- Ti-substituted Pca2₁ Hf0.5Zr0.5O2, 12.5% of cation sites, (111)-oriented film at 0% biaxial strain, single Hf14Zr14Ti4O64 special quasirandom structure: r2SCAN+rVV10 effective coordination number of Ti 6.0, mean bond length of Ti 2.011 Å, effective coordination number of Hf 6.7, mean bond length of Hf 2.126 Å, effective coordination number of Zr 6.7, mean bond length of Zr 2.139 Å
- SiOCH, modeled as methylated amorphous SiO2 with 2.8 Si-CH3 and 1.4 OH per nm², reaction O-H* + AlEt3 → O-AlEt2* + C2H6 (AlEt3 = triethylaluminium) at a full inhibitor layer of (dimethylamino)trimethylsilane (bound by SiMe3(NMe2) + H* → SiC3H9* + C2H7N; 0.7 per nm²), 10 Pa gas pressure, 1.45 nm² cell: transition-state theory on rev-vdW-DF2//r2SCAN+rVV10 (remark: not checked against measurements; one patch of a glass that a learned potential made; the slab may have a lower form; with estimated vibrations) log10 of the net rate per site in s⁻¹, ignoring competing reactions (150 °C) -9.2, log10 of the net rate per site in s⁻¹, ignoring competing reactions (250 °C) -7.9, log10 of the net rate per site in s⁻¹, ignoring competing reactions (350 °C) -7.0